Q: What does HSE06 on r2SCAN geometries give for an In atom (bonded to 5 O; 2.79 Å from the defect) at interstitial H (charge +1; as a hydroxyl; nearest metals Ga at 2.3 Å, In at 2.7 Å, In at 2.8 Å, Ga at 2.8 Å and In at 3.0 Å) in InGaZnO4 in the amorphous phase (remark: such values missed their lab check, which had only other elements; a learned potential made the glass)?
A: The quadrupole coupling C_Q of ¹¹⁵In is -144 MHz.